[r²SCAN] IrFe3 (space group P2/m): optical reflectivity R at 450 nm = 51 %, optical reflectivity R at 550 nm = 57 %, optical reflectivity R at 633 nm = 61 %, optical reflectivity R at 650 nm = 62 %
[r2SCAN+rVV10] C18H28FeN14O2Se2 (space group P-1): zz component of the Fe electric-field-gradient tensor in its principal axis system = -1.55 ×10²¹ V/m², EFG asymmetry parameter η at the Fe site = 0.23, zz component of the O electric-field-gradient tensor in its principal axis system = -14.2 ×10²¹ V/m², EFG asymmetry parameter η at the O site = 0.83, modulus of the oxygen nuclear quadrupole coupling e²Qq/h = 8.81 MHz, highest-frequency O NQR line = 2.40 MHz